Calculated properties

With HSE06 + SOC, we obtain for the interface of Zn0.0625Mg0.9375S0.75Se0.25 with Al0.3125Ga0.6875As0.875P0.125, coherently strained to (110)-oriented Ge a valence band offset ΔEv (positive if lower in Al0.3125Ga0.6875As0.875P0.125) of -2.047 eV, a computed band gap Eg of Zn0.0625Mg0.9375S0.75Se0.25 of 3.960 eV and a computed band gap Eg of Al0.3125Ga0.6875As0.875P0.125 of 1.799 eV.
With a dielectric-dependent hybrid + SOC, we obtain for the interface of YAlxSc1−xO3 (x = 0.5) with KxNa1−xTaO3 (x = 0.5), coherently strained to (001)-oriented SrTiO3 a valence band offset ΔEv (positive if lower in K0.5Na0.5TaO3) of 0.085 eV, a computed band gap Eg of YAl0.5Sc0.5O3 of 6.756 eV and a computed band gap Eg of K0.5Na0.5TaO3 of 4.009 eV.
With a dielectric-dependent hybrid + SOC, we obtain for β-Al1.5In0.25Ga0.25O3/β-Al1.25Ga0.75O3 on β-Al1.25Ga0.75O3(010) (remark: this method failed a lab check: barrier for holes) a valence band offset ΔEv (positive if lower in β-Al1.25Ga0.75O3) of -0.123 eV.
Calculations on the interface of InxAl1−xN (x = 0.0625) with gallium nitride, coherently strained to (0001)-oriented AlN with HSE06 + SOC (remark: this method failed a lab check: barrier for holes) yield a valence band offset ΔEv (positive if lower in GaN) of -0.681 eV.
With a dielectric-dependent hybrid + SOC, we obtain for β-Al1.5Ga0.5O3/β-Al0.5In0.25Ga1.25O3 on β-Al1.25In0.25Ga0.5O3(001) (remark: this method failed a lab check: barrier for holes) a valence band offset ΔEv (positive if lower in β-Al0.5In0.25Ga1.25O3) of -0.370 eV.
Calculations on K0.5Na0.5TaO3/LaAl0.75Sc0.25O3 on SrTiO3(001) with a dielectric-dependent hybrid + SOC yield a valence band offset ΔEv (positive if lower in LaAl0.75Sc0.25O3) of -0.194 eV, a computed band gap Eg of K0.5Na0.5TaO3 of 4.009 eV and a computed band gap Eg of LaAl0.75Sc0.25O3 of 6.115 eV.
Calculations on CaZr0.5Sn0.5O3/LaScO3 on LaScO3(001) with a dielectric-dependent hybrid + SOC yield a valence band offset ΔEv (positive if lower in LaScO3) of -0.697 eV, a computed band gap Eg of CaZr0.5Sn0.5O3 of 6.443 eV and a computed band gap Eg of LaScO3 of 6.168 eV.
Calculations on the interface of BaZrxSn1−xO3 (x = 0.25) with strontium stannate, coherently strained to (001)-oriented BaZr0.25Sn0.75O3 with a dielectric-dependent hybrid + SOC yield a valence band offset ΔEv (positive if lower in SrSnO3) of 0.090 eV, a computed band gap Eg of BaZr0.25Sn0.75O3 of 4.646 eV and a computed band gap Eg of SrSnO3 of 3.852 eV.